Computed values

According to PBEsol, Si: the Si(001) surface with 1 As, 1 Si and 2 H added, structure be96d9 has an energy change from the start of -2.22 eV.
According to PBEsol, HfO2: monoclinic HfO2 with 2 F and 1 Ti added, and 1 Hf and 1 O removed, structure abe538 has an energy change from the start of -0.28 eV.